With DFT-r2SCAN, we obtain for compositionally disordered face-centered cubic Cu0.917Ge0.083 an average Bader charge on Cu of 0.00 e and an average Bader charge on Ge of -0.05 e.